Computed values

Formula & Symmetry & Theory & Remark & Heat of formation [eV per atom] \\
\hline
monoclinic Mn$_{2}$CoO$_{6}$ & C2/m & r2SCAN+D3(BJ) & not the ground state & -1.65 \\
hexagonal WNiP & P$\bar{6}$2m & DFT (LDA) & doubtful: it includes the strain energy of another functional's geometry & -0.47 \\
hexagonal Ba$_{3}$Sb$_{2}$P & P$\bar{6}$2m & MACE-MPA-0 (machine-learned potential) & - & -0.99 \\
In2Ga4SeS5 & Cm & PBEsol+D3(BJ) & doubtful: it includes the strain energy of another functional's geometry & -0.62 \\